Computed values

- MgZnO2 (Pmc21) with Ga on 12.5% of the Zn sites (2.6×10²¹ cm⁻³), ordered alloy, periodic array of neutral dopants, at the undoped r2SCAN lattice, no spin-orbit coupling: LAK on r2SCAN geometries (remark: the same calculation in HSE06 missed its lab check) Fermi level above the valence band edge 4.316 eV, rise of the absorption edge 1.487 eV, optical effective mass of the electrons 0.599 m_e, unscreened plasma energy 2.47 eV
- GaAlAs2 (P-4m2) with Se on 3.12% of the As sites (6.8×10²⁰ cm⁻³), ordered alloy, periodic array of neutral dopants, at the undoped r2SCAN lattice, no spin-orbit coupling: HSE06 on r2SCAN geometries (remark: this method missed its lab check; the sampled k-points may miss some valleys) Fermi level above the valence band edge 2.226 eV, rise of the absorption edge 0.359 eV, optical effective mass of the electrons 0.326 m_e, unscreened plasma energy 1.70 eV
- MgZnO2:In (space group Pmc2₁) with In substituting 6.25% of Zn, [In_Zn] = 1.3×10²¹ cm⁻³, non-SOC calculation, ordered alloy host at its undoped r2SCAN lattice constants, periodic neutral impurity array: HSE06 on r2SCAN geometries (remark: this method missed its lab check) Fermi level above the valence band edge 4.548 eV, rise of the absorption edge 0.719 eV, optical effective mass of the electrons 0.485 m_e, unscreened plasma energy 1.94 eV
- arsenic-doped diamond (Fd-3m, 0.781% of C sites substituted, 1.4×10²¹ cm⁻³), periodic dopants in charge state q = 0, undoped lattice parameters from r2SCAN, w/o SOC: LAK on r2SCAN geometries (remark: the same calculation in HSE06 missed its lab check) Fermi level above the valence band edge 4.882 eV, optical effective mass of the electrons 0.415 m_e, unscreened plasma energy 2.15 eV